Simulation summary

adsorbed CH3O on Mo(110) with preadsorbed I at 5.3 atoms/nm², 1.12 nm² cell by rev-vdW-DF2 (remark: the layer rearranges into a higher form than its reference, and a lower one may exist) => net Bader charge of the adsorbate -0.62 e, ΔΦ_ads -0.23 eV, harmonic ν_max of the adsorbate 3013 1/cm